Computed values

manganese monoxide (Pmn21, orthorhombic) (transition: Néel) was studied in PBE force theorem, where its Curie-Weiss temperature by the force theorem equals -1816 K, its magnon bandwidth by the force theorem equals 155 meV and its magnon speed by the force theorem equals 31.1 km/s. Experiment gives MnO (fcc, Fm-3m) a Curie-Weiss temperature of -610 K.

Within GGA-PBE, MnIr (P63/mmc, hexagonal) is found to have a density of 15.03 g/cm³, an energy above competing phases of 170 meV/atom, a cohesive energy of 5.77 eV/atom and a states at Fermi level of 0.95 per eV per atom.